Calculated properties

r2SCAN predicts that KTlCu2Cl4 (No. 23) has a hole mass (harmonic mean over directions) of 1.653 m_e. SCAN+rVV10 gives a (110)-oriented PtSbSe surface (No. 31) (9.6 Å film) a density of states within about 0.2 eV of the Fermi level of 0.398 states/eV per atom.